First-principles data

| Compound | Symmetry | System | Theory | Remark | top zone-centre optical mode [cm-1] |
|---|---|---|---|---|---|
| L10 NiFe | P4/mmm | +1.5% biaxial strain in the (110) plane, other dimensions held | vdW-DF2 | without LO-TO splitting | 238 |